Cu8Se3O (F-43m) | HSE06 hybrid DFT | computed band gap 2.4 eV
Al6AsSb5 (No. 156) | GGA-PBEsol | formation energy -0.2 eV/atom